[HSE] tetragonal perovskite lead(II) titanate, Asᵢ: As–O nearest-neighbour bond length for charge +5 = 1.78 angstrom, As–O nearest-neighbour bond length for charge +3 = 1.84 angstrom, As–O nearest-neighbour bond length for charge -1 = 1.82 angstrom